Calculated properties

Calculations on TaNi7 intermetallic in Fm-3m (+3% uniaxial deformation along [110]) with PBEsol yield a V/N of 11.3 A^3/atom.
With HSE06, we obtain for ScTi2FeO6 in R3 (remark: doubtful) a calculated band gap of 0.92 eV.
Calculations on C5H13N3O3 in P-1 (+2% (001) biaxial strain, out-of-plane dimension fixed) with PET-OMat-S+D3(BJ) (machine-learned potential) yield a strain energy of 1.104 meV per atom and a half-trace of the in-plane stress tensor (compression negative) of 0.903 GPa.
Calculations on barium platinum antimonide (BaPt2Sb2) in I4/mmm with SG4 yield a min. optical phonon freq. at Γ (imag. as negative) of -61.55 cm⁻¹.
With PBEsol, we obtain for Sn2CSi5 in Cmm2 a formation energy per atom of 0.34 eV atom⁻¹.
With OFR2, we obtain for Zr12AlGaO2 in R-3 a mean density of states in a window of roughly ±0.4 eV centred on EF of 0.887 states/eV per atom.
Calculations on BaLiZnAl intermetallic in R3m with r2SCAN yield a formation energy per atom of -0.25 eV atom⁻¹.
When LaNiAl (phase not stated) is measured, the band gap is 0 eV (a metal, no gap). Calculations on LaNiAl in C2/m with HSEsol yield a calculated band gap of 0.00 eV.
Calculations on C30H16N9 in P-1 with BEEF-vdW yield a max. atomic spin moment ms of 0.079 Bohr magnetons.
With rev-vdW-DF2, we obtain for RhTeBr in P3m1 a stiffness matrix element C13 of 19.21 GPa, a stiffness matrix element C33 of 26.92 GPa, a stiffness matrix element C44 of 10.50 GPa and a ν (Hill average) of 0.289.
With LAK, we obtain for ordered HgBeSe0.5Te1.5 in P3m1 a V/N of 28.8 A^3/atom.
With PBEsol, we obtain for LiGaSTe in Cc a V/N of 24.1 A^3/atom.
With r2SCAN, we obtain for TaTiAlMo5 in I4mm a theoretical density of 9.636 g/cm^3, an average nearest-neighbour interatomic distance of 2.724 Å, a lattice constant a of 4.446 Å, a unit-cell edge length c of 12.82 Å and an avg. NN distance at the Al site (8 neighbors) of 2.766 Å.
With MACE-MPA-0 (machine-learned potential), we obtain for barium cobalt silver nitride (Ba2CoAgN) in P4/mmm a V/N of 24.9 A^3/atom.
With mBEEF, we obtain for L12 CrPd3 in Pm-3m a mean density of states in a window of roughly ±0.4 eV centred on EF of 1.060 states/eV per atom and a max. atomic spin moment ms of 3.563 Bohr magnetons.
With PBEsol, we obtain for TiNb2Mo3 intermetallic in Cmmm a formation energy per atom of -0.11 eV atom⁻¹.
With LDA, we obtain for strontium iron tungsten selenide (Sr2FeWSe6) in Fm-3m (remark: doubtful: it includes the strain energy of another functional's geometry) a formation energy per atom of -0.68 eV atom⁻¹.
With r2SCAN, we obtain for AlIn3S4 in C2/m (Cm order with 50% unlike pairs) (remark: doubtful: it includes the strain energy of another functional's geometry) a formation energy per atom of -0.77 eV atom⁻¹.
Calculations on HfPtSe4 in P1 (Cm order with 67% unlike pairs) with LDA (remark: doubtful: it includes the strain energy of another functional's geometry) yield a relative energy E_rel (reference: C2/m ordering) of 20.92 meV per atom.
Calculations on FeRh2In3 in P4/mmm with vdW-DF-cx (remark: not the ground state) yield a mean density of states in a window of roughly ±0.2 eV centred on EF of 0.707 states/eV per atom, a spin polarisation near the Fermi level of -43.84 % and a max. atomic spin moment ms of 2.404 Bohr magnetons.
Calculations on AlSb2Se in P-1 (lattice parameters set to InSb2Se values) with HSE06 yield a calculated minimum direct energy gap of 1.113 eV.
With GFN1-xTB (tight binding), we obtain for NbRu7 intermetallic in Fm-3m (remark: without LO-TO splitting) a highest optical phonon frequency at Γ of 191 cm⁻¹.
Calculations on BaSb4O6 in P4/mmm with WC yield a mean density of states in a window of roughly ±0.4 eV centred on EF of 0.144 states/eV per atom.
Calculations on C18H10Cl2O2S2 in P-1 (at 3 GPa) with r²SCAN+D4 (remark: doubtful) yield a reciprocal of the direction-averaged inverse hole effective mass of 3.098 mₑ.
With PET-MAD-S 1.6 (machine-learned potential), we obtain for indium thallium aluminum antimonide (In3TlAl2Sb6) in Pmm2 a polycrystalline shear modulus in the Voigt-Reuss-Hill approximation of 21.00 GPa, an aggregate Young's modulus Y (VRH) of 54.38 GPa, a ν (Hill average) of 0.295, a longitudinal wave speed cL in a polycrystal of 3.614 km s⁻¹, a shear sound speed (polycrystalline) of 1.950 km s⁻¹ and a θD from elastic constants of 201.2 K.
Calculations on ordered Sn0.75Si0.75Ge0.5C in P3m1 (at a pressure of 2 GPa) with HSE06 yield a mean density of states in a window of roughly ±0.4 eV centred on EF of 0.113 states/eV per atom.
Calculations on K2Sn4SeS7 in P1 (+1% biaxial strain in the (010) plane) with r2SCAN yield an average electron effective mass of 0.77 mₑ.
With optB86b-vdW, we obtain for MAX-phase Mo2GaC a mean density of states in a window of roughly ±0.2 eV centred on EF of 0.579 states/eV per atom.
Calculations on AuCu2Li intermetallic in I-4m2 (+2.4% (110) biaxial strain) with r2SCAN yield a mean density of states in a window of roughly ±0.2 eV centred on EF of 0.253 states/eV per atom, a ⟨vF⟩ of 10.24 10⁵ m/s, a strain energy of 9.133 meV per atom and a half-trace of the in-plane stress tensor (compression negative) of 4.477 GPa.
With PET-MAD-S 1.6 (machine-learned potential), we obtain for AuZn5 intermetallic in P-62m a θD from elastic constants of 258.0 K.
Calculations on ordered Ba0.5Sr0.5TiO3 in P4mm with PBEsol (remark: doubtful) yield a longest Ti–X distance (X = first-shell neighbor) of 2.143 Å.
With PBEsol+DMFT, we obtain for lithium manganese oxide (LiMn3O6) in C2/m a largest long-lived d-shell local moment in the paramagnetic state of 3.875 Bohr magnetons and a largest equal-time local magnetic moment of any d shell of 3.970 Bohr magnetons.